PBEsol's bands and phonons, by Fröhlich's formula gives ordered Cs0.5Rb0.5H in Fm-3m a dimensionless Fröhlich electron–phonon coupling for the carrier type with the stronger coupling of 1.8.